First-principles data

When HfO<sub>2</sub> (P2<sub>1</sub>/c, #14) (baddeleyite form with β = 100° and a < b < c, compressive strain applied along [010], remaining strain components free to relax) is calculated with HSE06 on r2SCAN geometries (remark: not checked against measurements; in r2SCAN an instability sets in before the peak), the compressive strength of the perfect crystal (estimated at the strain of the r²SCAN stress peak) is 26.3 GPa. When Ge (Fd-3m, #227) (under uniaxial compression along [110], all other stress components relaxed) is calculated with RPBE (remark: not checked against measurements), the theoretical compressive strength at the first true-stress peak is 16.7 GPa and the compressive engineering strain at peak stress is 14 %.